First-principles data

| crystal | symmetry | system | method | result |
|---|---|---|---|---|
| Zr2Sn | Pnma, No. 62 | (100) facet, t_film = 5.9 Å | r²SCAN | mean density of states in a window of roughly ±0.2 eV centred on E_F 1.061 states/eV per atom |
| K2MgH4Cr2O10 | P-1, No. 2 | Cl_O (site 2 of 5), substitution level 1/20 | TM | total magnetization of the cell 1 Bohr magnetons; maximum local spin moment 0.817 Bohr magnetons |
| HfTiMnRh | P4mm, No. 99 | Rh_Hf^×, 32-atom supercell, referenced to the pure elements | PBEsol | formation enthalpy 1.1 eV |
| sodium manganese trichloride | R-3, No. 148 | Al_Mn, substitution level 1/6 | PBEsol | total magnetization of the cell 24 Bohr magnetons; maximum local spin moment 4.362 Bohr magnetons |
| Sr3Al2SnGe | Imm2 | (100) surface, 6.5 Å film | r²SCAN | calculated bandgap energy 0.0 eV |
| CsCdN3O6 | R3, No. 146 | N_i^×, periodic cell with 33 atoms | r²SCAN+rVV10 | total magnetization of the cell 1 Bohr magnetons; maximum local spin moment 0.202 Bohr magnetons |
| Li2Sb | P31c, No. 159 | - | r²SCAN | lattice constant a 7.934 Å; c 6.551 Å |
| TiVCrMn | P4mm, No. 99 | - | r²SCAN | formation enthalpy 0.0 eV per atom |